DFT results

[r2SCAN with a full core hole] underdense amorphous InGaZnO₄ of density 4.75 g/cm³, O atom (neighbours In at 2.08 Å (which has 5 O), In at 2.08 Å (5 O), In at 2.12 Å (5 O)), quenched sample no. 7, free of defects, convolved with a 1 eV broadening function, energies calibrated on the observed peak of ZnO (remark: not checked against measurements; a learned potential made the glass): peak cross-section of the O K-edge absorption (1st of 3 peaks) = 1.35 Mb, peak cross-section of the O K-edge absorption (2nd of 3 peaks) = 0.71 Mb, peak cross-section of the O K-edge absorption (3rd of 3 peaks) = 0.49 Mb
[r2SCAN with half a core hole] amorphous In-Ga-Zn oxide (In:Ga:Zn = 1:4:1), O atom (neighbours Ga at 1.88 Å (which has 3 O), Zn at 1.92 Å (4 O), In at 2.09 Å (5 O); 2.92 Å from the defect) at an O vacancy (charge 0; the missing O was bonded to 3 Ga and 1 Zn; nearest metals Ga at 1.4 Å, Ga at 1.8 Å, Ga at 2.4 Å, Zn at 2.5 Å and Ga at 3.7 Å), 1 eV broadening, energy scale calibrated to ZnO's measured peak (remark: not checked against measurements; a learned potential made the glass): peak cross-section of the O K-edge absorption (1st of 4 peaks) = 0.93 Mb, peak cross-section of the O K-edge absorption (2nd of 4 peaks) = 0.87 Mb, peak cross-section of the O K-edge absorption (3rd of 4 peaks) = 0.69 Mb, peak cross-section of the O K-edge absorption (4th of 4 peaks) = 0.50 Mb